Calculated properties

ZrNb2Tc(015) slab [Immm] by r²SCAN -> γ_surf 2.49 J m-2
Ba24CrSi7O40(110) slab [I-4m2] by r²SCAN -> γ_surf 0.79 J m-2
TiO [Fm-3m], (100) surface by r²SCAN -> γ_surf 0.76 J m-2
InAs(311) slab by r2SCAN+rVV10 -> γ_surf 0.85 J m-2 [observed: InAs (F-43m): surface energy = 0.43 J/m² (single crystal, (110) face, indentation)]
Th2Ge(211) slab [I4/mcm] by r²SCAN -> γ_surf 1.33 J m-2
Mg4Se3S [R3m], (11-20) surface by r²SCAN -> γ_surf 0.56 J m-2
Sc3SbTe2(010) slab [Cmcm] by r2SCAN+rVV10 -> γ_surf 0.92 J m-2
K2AgNbS4 [Fddd], (011) surface by r²SCAN -> γ_surf 0.14 J m-2
NbSi15B8P8(011) slab [C2] by r²SCAN (remark: may be polar) -> γ_surf 1.67 J m-2
V(SH)S(100) slab [Pm] by r²SCAN -> γ_surf 0.06 J m-2
In2SeS2 [I41md], (100) surface by r²SCAN -> γ_surf 0.48 J m-2
Ti3C2As(10-10) slab [P63/mmc] by r²SCAN -> γ_surf 1.78 J m-2
Fe7Co4Ga(001) slab [C2/m] by r²SCAN -> γ_surf 2.36 J m-2
NdSe2(112) slab [P21/c] by r2SCAN+rVV10 -> γ_surf 0.76 J m-2
MgBeSn2P4(001) slab [I-4] by r²SCAN (remark: may be polar) -> γ_surf 0.96 J m-2
GaGeSb(01-13) slab [P-3m1] by r2SCAN+rVV10 -> γ_surf 0.83 J m-2